Computed values

compound; space group; case; theory; remark; calculated smallest direct gap [eV]
hafnium zirconium titanium oxide HfZr2TiO8; I-4; -; revTPSS; -; 3.637
Bi3SbSe3Te3; R3m; +3% shear strain between [11-20] and [1-100]; LDA; doubtful: the gap is so narrow that the bands may be crossed or inverted; 0.092
magnesium yttrium oxide MgY2O4; I4/mmm; at 4 GPa; LAK; -; 3.746
potassium lithium selenide KLiSe2; P63/mmc; -; HSE06; -; 1.239
strontium aluminum zirconium oxide SrAl2ZrO6; P4/mmm; on the lattice of BaAl2ZrO6; HSE06@PBE; -; 4.172
NaNbSe2; P63/mmc; -; SCAN; -; 1.236
C2 Si1 Ti1; P3m1; -; HSE06; -; 2.232
Cd3 S3 Se1 Zn1; R3m; +1.6% biaxial strain in the (10-10) plane; HSE06; -; 2.036
magnesium zinc oxide Mg5ZnO6; C2/m; -; HSE06@PBE; -; 5.617
CuPt-ordered GaAlAs2; R3m; -; PBE0@PBE; doubtful: differences from other cells or methods may come from unequal k-meshes, smearings or other settings; 2.006
zirconium sulfide ZrS2; -; ultrathin sheet; PBEsol; -; 1.637
Ge1 S1 Se1 Sn1; P21/m; -1% biaxial strain in the (001) plane; HSE06@PBE; -; 1.227